Simulation summary

Calculations on C on O's site next to N on O's site in monoclinic HfO2 (P21/c) (charge +2, at a 3-fold site of O, C1 symmetry, local vibrational mode: the only one, mainly a stretch of N-C) with RPBE at r2SCAN's lattice (remark: its lab check passed, but had no case like this) yield a harmonic wavenumber of 1680 cm-1. Calculations on the gas-phase dissociative ionization e⁻ + TaF4(OiPr) → TaF4 + OiPr⁺ (rearranged) + 2 e⁻ with B2GP-PLYP-D3(BJ)//ωB97X-D3(BJ) (remark: not checked against measurements) yield a thermochemical threshold energy at 0 K of 10.51 eV.